DFT results

When a platinum dopant on an aluminum site (Pt$_{Al}$) in cubic aluminum antimonide (F$\bar{4}$3m) is calculated with DFT-HSE06, the nearest-neighbor Pt-Sb distance (charge state +1) is 2.58 Å, the off-center distance of the Pt dopant, charge state +1 is 0.20 Å, the nearest-neighbor Pt-Sb distance (charge state 0) is 2.60 Å, the off-center distance of the Pt dopant, charge state 0 is 0.17 Å, the nearest-neighbor Pt-Sb distance (charge state -1) is 2.59 Å and the off-center distance of the Pt dopant, charge state -1 is 0.07 Å.